Calculated properties

Compound; Symmetry; System; Functional; Remark; Result
Y2GeO5; C2/c, No. 15; C substituting for O (C_{O}) (site 5 of 5), 1/20 substitution; r2SCAN+rVV10; -; substitutional energy 8.31 eV
Hf4ZnGaN2; P-6m2; Hg substituting for Zn, 1 in 4; HSE06; -; D(E) averaged from about 0.4 eV below to about 0.4 eV above EF 0.248 states/eV per atom
AuSn3Sb; P21/c; -; PET-OMAD-S (machine-learned potential); -; formation energy from the elements -0.02 eV/atom
Fe13Ga9; C2/m, No. 12; -; r²SCAN; -; "D(E) averaged from about 0.4 eV below to about 0.4 eV above EF 0.476 states/eV per atom; degree of spin polarisation around EF -36.15 %; maximum local spin moment 2.793 Bohr magnetons"
Y2PdGe; P2_1/m, No. 11; (001) surface, film 14.5 angstroms in thickness; HSE06; -; D(E) averaged from about 0.2 eV below to about 0.2 eV above EF 0.201 states/eV per atom
Ba2Sr3Nb4O15; P3m1, No. 156; -; N12; -; conduction-band effective mass 0.87 m_e
PdCrO4; I4_1md, No. 109; -; HISS; -; net magnetic moment μ 0.33 μ_B/atom
Sc2Te3; P2_1/m, No. 11; (010) surface, film 4.1 angstroms in thickness; HSE06; -; calculated minimum vertical band gap 2.150 eV
Cs2NbClI5; I4mm, No. 107; Te substituting for Cl (Te_{Cl}), 1/4 substitution; LDA; doubtful: it includes the strain energy of another functional's geometry; substitutional energy 1.99 eV
ordered PdSe0.25S0.75; P-1, No. 2; -; GGA-PBEsol; -; formation energy from the elements -0.40 eV/atom
Ag3Cu; P4/mmm, No. 123; (110) surface, film 6.0 angstroms in thickness; HSE06; doubtful: it includes the strain energy of another functional's geometry; surface energy per unit area 0.94 J/m^2
Pd2Ge3; Pnma; -; HSE06; -; D(E) averaged from about 0.4 eV below to about 0.4 eV above EF 0.190 states/eV per atom
Ti3W; Cmcm, No. 63; (001) surface, film 4.4 angstroms in thickness; HSE12s; -; D(E) averaged from about 0.2 eV below to about 0.2 eV above EF 1.264 states/eV per atom
Ag2Au3Sn; C2; -; WC; doubtful: it includes the strain energy of another functional's geometry; Ag5Sn–Au5Sn mixing energy (C2/m endmembers as reference) -34.44 meV per atom
ordered Mg0.2Cd0.8O; I4/mmm, No. 139; (110) surface, film 9.3 angstroms in thickness; HISS; -; calculated minimum vertical band gap 2.471 eV
ScPd4Au5; P-1; (001) surface, 12.1 Å film; r²SCAN; -; work function 4.94 eV
BeCdGe2As4; I-4, No. 82; Al substituting for Cd (Al_{Cd}), 1/5 substitution; GGA-PBEsol; -; substitutional energy -0.30 eV
La4Ni3O8; I4/mmm, No. 139; Si substituting for Ni (Si_{Ni}) (site 1 of 2), 1/6 substitution; GGA-PBEsol; doubtful: the cell isn't fully relaxed; "D(E) averaged from about 0.4 eV below to about 0.4 eV above EF 0.204 states/eV per atom; degree of spin polarisation around EF -37.87 %; total magnetization of the cell 2.359 Bohr magnetons; maximum local spin moment 0.786 Bohr magnetons"
ScIrBi; F-43m, No. 216; (110) surface, film 6.8 angstroms in thickness; r²SCAN; -; D(E) averaged from about 0.2 eV below to about 0.2 eV above EF 0.929 states/eV per atom
AlSe; P6_3mc, No. 186; free-standing 2D crystal, 4-layer; r²SCAN; -; ionization potential 5.58 eV
CaLaFe2O6; Pmn2_1, No. 31; Y substituting for La (Y_{La}), 1/4 substitution; r2SCAN+rVV10; -; "D(E) averaged from about 0.4 eV below to about 0.4 eV above EF 0.218 states/eV per atom; degree of spin polarisation around EF 5.78 %; total magnetization of the cell 35.24 Bohr magnetons; maximum local spin moment 3.669 Bohr magnetons"
Sn2PtS6; R-3, No. 148; free-standing 2D crystal, 1L; rev-vdW-DF2; -; electron affinity (EA) 4.85 eV
ordered NbAs0.5P0.5; C2, No. 5; Zr substituting for Nb (Zr_{Nb}) (site 3 of 5), 1/16 substitution; GGA-PBEsol; doubtful; substitutional energy -0.26 eV
In3GaAl2P6; Pm; -; r²SCAN; -; "length of lattice vector a 5.680 Å; unit cell dimension b 4.009 Å; unit-cell edge length c 12.05 Å"